Simulation summary

a-In-Ga-O (cation ratio In:Ga = 1:2), In atom (neighbours O at 2.11, 2.17, 2.23, 2.27 and 2.35 Å; H at 1.85 Å; nearest metal Ga at 3.06 Å; 1.85 Å from the defect) at interstitial H (charge -1; as H on metal; nearest metals In at 1.8 Å, In at 2.0 Å, Ga at 2.7 Å, Ga at 2.9 Å and Ga at 3.0 Å) by r²SCAN ΔSCF (remark: not checked against measurements; a learned potential made the glass; usually not the lowest form at this charge; without the cell's charged background, about 0.2 eV higher per unit of positive charge) => core-level In 3d binding-energy shift (relative to its element's mean in the defect-free film) -0.34 eV
ZrSiO4 (I41/amd), Al on Si's site next to interstitial H, charge -1, spin 1/2, about C1 symmetry, nucleus: Zr with 8 O at 2.17 to 2.34 Å and 1 H at 2.49 Å, with the most spin by HSE06 (remark: not checked against measurements; this charge is never the stable one) => quadrupole coupling eQVzz/h of ⁹¹Zr -59.5 MHz, field-gradient asymmetry η 0.10
Ru (#225), (111)[11-2] shear superimposed on a constant hydrostatic tensile stress of 2 GPa, other stress components relaxed, stress and strain relative to the hydrostatic state by r2SCAN (remark: past the first instability in r2SCAN) => lowest phonon frequency (over a small supercell's wavevectors without the translations, negative if imaginary, at 10.5% shear strain) -1.33 THz, lowest phonon frequency (over a small supercell's wavevectors without the translations, negative if imaginary, at 14% shear strain) -3.06 THz, lowest phonon frequency (over a small supercell's wavevectors without the translations, negative if imaginary, at 21% shear strain) -5.22 THz
SiH2I2* → SiH2I* + I* step on Si-terminated NiSi2(111) at a PF3 precoverage of 1.7 nm⁻², supercell area of 1.15 nm² by harmonic transition-state theory on optB88-vdW//rev-vdW-DF2 (remark: the same calculation in rev-vdW-DF2 missed its lab check on clean surfaces' barriers; an adsorbed state may be short-lived; only an estimate, as no saddle converged) => log10 of the forward rate constant in s⁻¹ (200 °C) 11.3, log10 of the forward rate constant in s⁻¹ (300 °C) 11.6, log10 of the forward rate constant in s⁻¹ (400 °C) 11.7, log10 of the backward rate constant in s⁻¹ (300 °C, per site at unit coverages) 0.5
the aqueous conversion of [Zr(C2H3O2)(OH)2(H2O)5]⁺ (dodecahedral, singlet, ligand bound by 1 carboxyl O) to [Zr(C2H3O2)(OH)2(H2O)3]⁺ (octahedral, singlet, ligand bound by 1 carboxyl O), balanced by liquid water; ligand, in any protonation state: acetate by ωB97M-V/SMD//B3LYP-D4 with no outer waters (remark: not checked against measurements) => standard Gibbs energy change at 25 °C -21.1 kJ/mol
hydroxylated monoclinic HfO2(-111), with 2.3 terminal OH and 2.3 bridging OH per nm², N atom (in C6H19N3OTa; bonded to 2 C and Ta; accepting an H bond from O; one of 2 alike) of the adsorbed product of the step O-Ta(NMe2)4* + H2O → O-Ta(NMe2)3(OH)* + HNMe2 (earlier: Ta(NMe2)5 binds at O-H and loses NMe2 as HNMe2), coverage 0.76 per nm² by r²SCAN ΔSCF on r²SCAN+rVV10 geometries (remark: its lab check passed, but had no case like this; the product may have lower forms) => core-level N 1s binding energy (from the vacuum level of the adsorbate-free surface, calibrated to one measured line) 403.08 eV
a bilayer of MoSiGeN4 (N-Si-N-Mo-N-Ge-N from the bottom) on WSi2N4 in AbBcBbA CaAbAaC stacking, sites lettered from the bottom, anions in capitals, strained to a common lattice by HSE06 on r²SCAN+rVV10 geometries (remark: not checked against measurements) => calculated band gap 1.96 eV
initially bare 4H-SiC(11-20) after adsorption of 22.4 H per nm², 1.07 nm² supercell by r²SCAN+rVV10 (remark: a rebuilt layer, which a real surface needn't reach; from a provisional projection) => mean ICOHP of the intact back bonds to C before the modification (lifted surface Si bonded to 3 H of the added atoms) -8.99 eV, mean ICOHP of the intact back bonds to C after the modification (lifted surface Si bonded to 3 H of the added atoms) -6.48 eV
amorphous mixed oxide of indium, gallium and zinc in the atomic proportions 10:1:1, O atom (bonded to 4 In; 3.97 Å from the defect) at interstitial H (charge +1; as a hydroxyl; nearest metals In at 2.8 Å, In at 2.9 Å, In at 2.9 Å, In at 3.0 Å and In at 3.0 Å) by r2SCAN (remark: such values missed their lab check; a learned potential made the glass; includes a lasting rearrangement of the glass; the sign means little, as η is near 1) => quadrupole coupling C_Q of ¹⁷O 1.86 MHz, field-gradient asymmetry η 0.91
Ga dangling bond (backed by three As) with added OH near the interface of HfO2 on GaAs(110), interface 2: lower (110) face of GaAs abutting HfO2, 0.9 Å into GaAs by HISS (remark: one site in one model; the site was built around H, so may be tight; a lower structure may be missing; the passivant also bonds to other atoms; not checked against measurements) => binding energy (positive if bound) relative to a free OH radical (charge 0 before and after) 4.55 eV, binding energy (positive if bound) relative to a free OH radical (Fermi level at the VBM of GaAs) 3.23 eV, binding energy (positive if bound) relative to a free OH radical (Fermi level at mid-gap of GaAs) 4.04 eV, binding energy (positive if bound) relative to a free OH radical (Fermi level at the CBM of GaAs) 4.33 eV
hydrogen-terminated germanium (110) with one Ge-H bond per top-layer atom, etch step (*Ge)Ge(OH)3 + H2O(g) → *GeH + Ge(OH)4(g) (H2O breaking the last Ge-Ge back bond; once the site has reacted with 2 H2O), cell area 1.36 nm² by HSE06-D3(BJ)//r²SCAN+rVV10 (remark: its k-points omit Γ, so the gap may be too wide) => calculated gap of the thin slab with its surface states (before the step) 2.11 eV, highest occupied level of the slab (before the step, relative to vacuum) -5.07 eV, lowest unoccupied level of the slab (before the step, relative to vacuum) -2.96 eV
Si(GeH3)3-GeH3 + OH⁻ + N(CH3)4⁺ reaction (aqueous, Si-Ge cleavage, SiGe cluster model), associative mechanism, 3 additional explicit waters, preformed etchant complex at 1 mol/L by LC-ωPBE-D3(BJ)/SMD//B3LYP-D4 (remark: this method missed its lab check) => Gibbs energy of the reactant complex relative to the separated reactants (25 °C) 24.2 kJ/mol, Gibbs energy of the first transition state relative to the separated reactants (Si-O forms, 25 °C) 50.7 kJ/mol, Gibbs energy of the first intermediate relative to the separated reactants (adduct, 25 °C) 46.1 kJ/mol, Gibbs energy of the second intermediate relative to the separated reactants (with the bond broken and a new group on the center, 25 °C) 40.6 kJ/mol, Gibbs energy of the third transition state relative to the separated reactants (H transfer, 25 °C) 42.7 kJ/mol, Gibbs energy of the product complex relative to the separated reactants (25 °C) -34.1 kJ/mol
α-Al2O3 (#167), substitutional N on the O site next to Cu in an interstitial position, charge +2, spin 1, about C1 symmetry, nucleus: Al with 5 O at 1.81 to 2.03 Å, 1 N at 1.95 Å and 1 Cu at 2.26 Å, 2.26 Å from the atom with the most spin by r²SCAN on HSE06 geometries => quadrupole coupling eQVzz/h of ²⁷Al -7.07 MHz, net spin on the atom (in its Voronoi cell) -0.004 electrons
F/AlN(0001) at θ = 0.75 F per surface Al, C atom (bonded to 3 H and N; C-N 1.52 Å) of intact adsorbed SiMe3(NMe2), coverage 1.00 × 10¹⁴ cm⁻² by PBEsol ΔSCF on r²SCAN+rVV10 geometries (remark: not checked against measurements; the slab has an unscreened polarization field; a bond of the surface opens) => core-level C 1s binding-energy shift (relative to C bonded to 3 H and N in gaseous SiMe3(NMe2)) -0.25 eV
pristine rutile GeO2(110), top Ge atom (originally bonded to 5 O) carrying 3 hfac (the surface has 3 H on its O atoms), 1.43 nm² supercell by r²SCAN+rVV10 (remark: a state may be metastable; crowded by its periodic images; sensitive to the slab's thickness) => Bader charge of the Ge atom 2.61 e, total Bader charge of the ligands -1.97 e, outward displacement of the Ge atom 3.26 Å, length of the Ge atom's shortest bond to the surface 1.79 Å, number of the Ge atom's remaining bonds to the surface 1
surface reaction CHCHCHCHCH_ads → CHCHCHCH_ads + CH_ads on Ni2Al3(10-11), Al termination by optB88-vdW//rev-vdW-DF2 (remark: the same calculation in rev-vdW-DF2 missed its lab check) => activation barrier from the adsorbed reactant 0.86 eV